Calculated properties

Task: estimate the GGA-PBEsol result for tetragonal Cu₂HgTiS₄ (space group I4̄2m).
Answer: V/N 19.7 Å3/atom

Task: estimate the HSE06 hybrid DFT result for a two-dimensional crystal of TiSSe (+4% in-plane uniaxial strain perpendicular to the shortest lattice vector).
Answer: WF 5.36 eV

Q: What does WC give for BaSrPb4 (space group P2/m)?
A: The calculated Eg is 0.00 eV.

Task: estimate the HSE06 hybrid DFT result for trigonal Mg₂SiO₄ (space group P3̄m1).
Answer: onset of the high-absorption region (α ≥ 10/μm) 7.705 eV, reflectance (589 nm) 5.399 %, index of refraction n for 589 nm light 1.605, imaginary part of the refractive index at 589 nm 0.000, index of refraction n for 193 nm light 1.764 and imaginary part of the refractive index at 193 nm 0.000
When Mg2SiO4 (olivine) is measured, the refractive index is 1.65 (at 589 nm, mean index).

Task: estimate the MS0 result for monoclinic Sn₃Se₄ (space group P2₁/c).
Answer: density of states within about 0.4 eV of the Fermi energy 0.277 states/eV per atom

Task: estimate the GGA-PBEsol result for tetragonal BaFeO₂H (space group P4/mmm).
Answer: density ρ 6.522 g/cm³, average nearest-neighbour interatomic distance 2.085 Å, lattice constant a 3.885 Å, c 3.816 Å and ⟨d⟩ from the Fe site to its 6 NNs 1.931 Å

Q: What does GGA-PBEsol give for monoclinic Ba₅N₂SeS (space group Cm)?
A: The V/N is 29.3 Å3/atom.

Task: estimate the r2SCAN meta-GGA result for monoclinic Hf₃Mo₄N₇ (space group C2/m).
Answer: V/N 10.9 Å3/atom

Q: What does HSE06 hybrid DFT give for monoclinic AgCu₂Sn₄ (space group C2/m)?
A: The E_form is 0.06 eV per atom.

Q: What does DFT-LDA give for orthorhombic CH₄N₂S (space group P2₁2₁2) (under 0.5 GPa)?
A: The CBM effective mass is 1.16 mₑ.

Task: estimate the HSE06 hybrid DFT result for Sc4AuAg2In (space group R-3m).
Answer: single-crystal elastic constant C33 173.7 GPa, single-crystal elastic constant C44 34.59 GPa, Poisson's ratio νH in the Hill approximation 0.307, polycrystalline longitudinal sound velocity 4.442 km s⁻¹, transverse elastic wave velocity in the polycrystal 2.343 km s⁻¹ and Debye temperature ΘD from the average sound velocity 284.6 K

Q: What does PET-OMAD-S (machine-learned potential) give for cubic SbTe (space group Fm3̄m)?
A: The V/N is 30.1 Å3/atom.